Simulation summary

According to LDA, a (010) slab of NiNaO2 (Pmmn, no. 59) (film thickness 11.3 Å) has a density of states within about 0.2 eV of the Fermi level of 0.277 states/eV per atom.
According to HSE06, neutral V_Al (next to 2 As and 2 P) in Al2B4PAs5 (Cm, no. 8) (cell size N_atoms = 36) has a calculated widest gap near the Fermi level of 0.450 eV and a calculated gap between filled and empty levels of 0.000 eV.